First-principles data

Q: What does GGA-PBEsol give for the (110) face of Ba₅Ca intermetallic in P4/mmm (slab thickness = 10.3 Å)?
A: The theoretical E_g is 0.00 eV.

Q: What does MVS give for the (110) face of ZrTiPd intermetallic in P4/mmm (slab thickness = 9.0 Å)?
A: The theoretical E_g is 0.00 eV.

Task: estimate the GGA-PBEsol result for ZnSc₄SeS₂ in P2/m.
Answer: theoretical E_g 0.00 eV

Q: What does HSE give for the (100) surface of Nb2MnSi2 in P4/mbm (12.6 Å film) (remark: not the ground state)?
A: The theoretical E_g is 0.00 eV.